First-principles data

SrCo2Rh3 in P6/mmm (double counting: fixed, bands: pbesol, kelvin: 600) was studied in PBEsol+DMFT at 600 K with a fixed double counting, where its magnetic ions' share of the states at the poorer edge of the gap by DMFT, taken as 0 if there is no gap or a wide band sets it equals 0.00 %.
Within r2SCAN+DMFT at 600 K with a fixed double counting, Mn4NbW in F-43m (double counting: fixed, bands: r2scan, kelvin: 600) is found to have a magnetic ions' share of the states at the poorer edge of the gap by DMFT, taken as 0 if there is no gap or a wide band sets it of 0.00 %.